Calculated properties

| compound | symmetry | case | functional | remark | total magnetic moment per cell [Bohr magnetons] | maximum atom-resolved spin moment [Bohr magnetons] |
|---|---|---|---|---|---|---|
| Mg2Cl3Br | P3m1 | neutral Cl vacancy (site 3 of 3), 24-atom cell | PBE+D3 | doubtful | 0.125 | 0.044 |
| Pb2TiSnO6 | I4mm, #107 | V_Pb× center, calculated in a cell of 30 atoms | PBEsol | doubtful: the moment doesn't fit the electron count, so bands are partly filled on this k-mesh | 1.747 | 0.178 |
| LiC | Immm, #71 | Ga_C center, 1 out of 16 | PBE | - | 1 | 0.266 |
| Ba2SrTi3O9 | Amm2, #38 | V_Ti× center (site 1 of 3), calculated in a cell of 30 atoms | PBE+U | - | 4 | 0.423 |
| MgCdTe2 | P3m1, #156 | Sb_Te center (site 4 of 6), 1 out of 18 | PBEsol | doubtful | 0.499 | 0.086 |
| CdPtF6 | R-3, #148 | Bi_Pt center, 1 out of 4 | LDA | - | 0.972 | 0.147 |
| Ba2ScTaO6 | Pmm2, #25 | H_i× center, calculated in a cell of 30 atoms | PBE | doubtful | 0.166 | 0.042 |
| WMoSe4 | P-6m2 | neutral Se-on-W antisite, 24-atom cell | PBE+D3(BJ) | doubtful | 0.118 | 0.053 |
| Hf2SnS3Se3 | - | Sb_Se center (site 3 of 3) in a sheet, 1 out of 9 | SCAN | doubtful | 0.500 | 0.048 |
| In2GaAlO6 | P-6m2, #187 | Cd_Al center, 1 out of 4 | WC | doubtful: a missing or small moment may come from starting with too little spin, or none | 0.000 | 0.000 |
| ZrGe3O8 | Immm, #71 | Bi_Ge center (site 2 of 2), 1 out of 6 | PBEsol | doubtful | 0.122 | 0.028 |
| BiSbSeTe2 | - | neutral Bi vacancy (next to 4 Se and 2 Te) in a sheet, 20-atom cell | HSE06 | doubtful | 0.000 | 0.000 |